{"formula": "Li2Be2AsP", "sg": "P4/nmm", "xc": "r2SCAN", "calculated band gap [eV]": 1.30}